HSE06+D3 run on AsBa2F (Pbca) finished: formation energy = -2.4 eV atom⁻¹
DFT-r2SCAN run on Ba2Ca2CsH5S6Sr4 (I4/mmm), (110) facet finished: surface energy = 0.4 J/m²
the study of a defect (r²SCAN, against HSE06's band edges) run on T2-Al2C2Mg, silicon replacing aluminum (Si_Al) finished: defect formation energy at mid-gap under the most favorable growth conditions = 0.59 eV
DFT-r2SCAN run on Ag3Au2Mn (C2/m), (001) facet finished: surface energy = 1.1 J/m²